Simulation summary

We ran r2SCAN+rVV10//rev-vdW-DF2 on the reaction Rh(Me-amd)(CO)2* → Rh(Me-amd)(CO)* + CO* on Rh(111) precovered with 5.1 C2H5 per nm² (1.57 nm² cell, Me-amd: N,N'-dimethylacetamidinate) (remark: the same calculation in rev-vdW-DF2 missed its lab check on clean surfaces' barriers; any barrier to entering the layer is left out; the slab's lower magnetic state isn't used) and found that its ETS relative to the gas-phase reactant is -2.08 eV. We ran RPBE//rev-vdW-DF2 on the reaction Co(acac)3* → Co(CH3C(O)CHC(CH2)O)(acac)2* + H* on Co/Si-terminated CoSi(100) precovered with 10.2 H per nm² (1.56 nm² cell, acac: acetylacetonate) and found that its ETS relative to the gas-phase reactant is 3.88 eV. We ran optB88-vdW//rev-vdW-DF2 on Ta(CH3)3Cl2* dissociation to Ta(CH3)2Cl2* and CH3* on the Si-terminated TaSi2(10-12) surface at a precoverage of 6.5 I nm⁻² (1.53 nm² cell) (remark: the same calculation in rev-vdW-DF2 missed its lab check on clean surfaces' barriers; the surface itself rearranges; the layer rearranges into a higher form than its reference, and a lower one may exist; the search may have missed a lower arrangement of the layer; only an estimate, as no saddle converged) and found that its ETS relative to the gas-phase reactant is 1.27 eV. When the reaction Ti(C6H6)2* → Ti(C6H6)* + C6H6* on Si-terminated C54-TiSi2(111) precovered with 1.7 C6H6 per nm² (1.82 nm² cell) is calculated with optB88-vdW//rev-vdW-DF2 (remark: the same calculation in rev-vdW-DF2 missed its lab check on clean surfaces' barriers; the path may rise further; any barrier to entering the layer is left out; only an estimate, as no saddle converged), the ETS relative to the gas-phase reactant is -0.62 eV. We ran rev-vdW-DF2 on AlCl3* → AlCl2* + Cl* on I-precovered, Al-terminated Al3Ti(110) (6.4 I/nm²) (1.4 nm² cell) (remark: this method missed its lab check on clean surfaces' barriers; the layer has a lower arrangement that the search missed; the saddle has no imaginary mode on a rigid slab; getting through the layer probably has a higher barrier; the saddle is mainly another motion than the bond's breaking) and found that its ETS relative to the gas-phase reactant is 0.60 eV. We ran r2SCAN+rVV10//rev-vdW-DF2 on the loss of one H atom from adsorbed H2O to the Mo(321) surface, leaving OH* and H*, at a (CH3)3CN precoverage of 3.0 per nm² (1.67 nm² cell) (remark: the same calculation in rev-vdW-DF2 missed its lab check on clean surfaces' barriers; the layer has a lower arrangement that the search missed; counts from the reactant's rearranged layer; the top may be too high, as its layer is in a higher form than the reactant's; the search may have missed a lower arrangement of the layer; any barrier to entering the layer is left out) and found that its ETS relative to the gas-phase reactant is -0.54 eV. When the reaction HCOOH* → HCO* + OH* on Ru(10-15) precovered with 1.2 dmpd per nm² (1.69 nm² cell, dmpd: 2,4-dimethylpentadienyl) is calculated with RPBE//rev-vdW-DF2 (remark: any barrier to entering the layer is left out), the ETS relative to the gas-phase reactant is 0.03 eV. We ran rev-vdW-DF2 on Ni(CH2CHCH2)2* → Ni(CH2CHCH2)(CH2CCH2)* + H* on Cl-precovered, Si-terminated NiSi2(111) (7.8 Cl/nm²) (1.15 nm² cell) (remark: this method missed its lab check on clean surfaces' barriers; the surface itself rearranges; the layer rearranges into a higher form than its reference, and a lower one may exist) and found that its ETS relative to the gas-phase reactant is 1.90 eV. We ran rev-vdW-DF2 on the reaction CH3CH2OH* → CH2CH2OH* + H* on Ir(111) precovered with 1.9 hfac per nm² (1.61 nm² cell, hfac: hexafluoroacetylacetonate) (remark: this method missed its lab check on clean surfaces' barriers; any barrier to entering the layer is left out) and found that its ETS relative to the gas-phase reactant is -0.41 eV. When the reaction Al(CH3CH(CH2)CH3)2(Cp)* → Al(CH3CH(CH2)CH3)(Cp)* + CH3CH(CH2)CH3* on Al-terminated NiAl(100) is calculated with RPBE//rev-vdW-DF2, the ETS relative to the gas-phase reactant is 0.08 eV. We ran optB88-vdW//rev-vdW-DF2 on the reaction PtCl2(CO)2* → PtCl2(CO)* + CO* on Si-terminated PtSi(011) (axes b < a < c) precovered with 17.7 Pt per nm² (1.58 nm² cell) (remark: the same calculation in rev-vdW-DF2 missed its lab check on clean surfaces' barriers; the surface itself rearranges) and found that its ETS relative to the gas-phase reactant is -2.77 eV. When the reaction Sc(N(CH3)2)3* → Sc(N(CH3)2)2* + N(CH3)2* on Al/Sc-terminated Al3Sc(111) precovered with 15.3 Al per nm² (2.03 nm² cell) is calculated with optB88-vdW//rev-vdW-DF2 (remark: the same calculation in rev-vdW-DF2 missed its lab check on clean surfaces' barriers; the surface itself rearranges; only an estimate, as no saddle converged), the ETS relative to the gas-phase reactant is -3.94 eV and the transition-state destabilization relative to the clean surface, both energies referenced to the gas (positive = less stable) is -1.83 eV.